Task: estimate the DFT (LDA) result for HgMgS₂(110) surface (P4/mmm) (thickness t = 13.6 Å).
Answer: E_vac − EF 5.2 eV

Q: What does WC give for Sn₄Ir(110) surface (Ccce) (thickness t = 8.4 Å)?
A: The E_vac − EF is 4.2 eV.

Task: estimate the DFT-PBEsol result for NiRuMo(100) surface (C2/m) (thickness t = 9.3 Å).
Answer: E_vac − EF 4.5 eV

Q: What does DFT-PBEsol give for Mo₂NbTi(010) surface (Imm2) (thickness t = 8.8 Å)?
A: The E_vac − EF is 4.5 eV.

Q: What does DFT-PBE give for TaMoW₂N₄(112̄0) surface (P3m1) (thickness t = 5.8 Å)?
A: The E_vac − EF is 4.1 eV.

Task: estimate the DFT-PBEsol result for the (010) surface of W2GeSi3 (Amm2) (6.9 Å film).
Answer: E_vac − EF 4.4 eV

Q: What does DFT (r2SCAN) give for AgCeSb₂(100) surface (P4/nmm) (thickness t = 4.4 Å)?
A: The E_vac − EF is 4.2 eV.

Q: What does DFT (LDA) give for TiWO₄(100) surface (I4̄m2) (thickness t = 7.8 Å)?
A: The E_vac − EF is 4.2 eV.

Task: estimate the DFT-PBEsol result for a (001) film of TiC (about 13 Å thick).
Answer: E_vac − EF 4.6 eV

Q: What does PW91 give for P substituting for Te (next to 1 Hf and 2 Pt) in a sheet of HfPtSe3Te (16.7% P) (remark: doubtful)?
A: The E_vac − EF is 4.9 eV.

Q: What does DFT-PBEsol give for MoVN₂(112̄0) surface (P6̄m2) (thickness t = 4.2 Å)?
A: The E_vac − EF is 4.0 eV.

Q: What does DFT-PBEsol give for NiCoSi₄(101) surface (P4/mmm) (thickness t = 6.2 Å)?
A: The E_vac − EF is 5.1 eV.

Q: What does PBEsol+D3 give for a sheet of Sn3Ge3H2?
A: The E_vac − EF is 4.3 eV.

Task: estimate the DFT-PBEsol result for NbTi₂ZrN₄(112̄0) surface (R3m) (thickness t = 4.6 Å).
Answer: E_vac − EF 3.4 eV

Q: What does DFT-PBEsol give for MoSiC₂(101̄0) surface (P6₃mc) (thickness t = 13.4 Å)?
A: The E_vac − EF is 4.6 eV.

Task: estimate the DFT (LDA) result for a two-dimensional structure of Pt₃Se₄Te₂ (P3m1) (2-layer slab) (remark: doubtful).
Answer: E_vac − EF 5.4 eV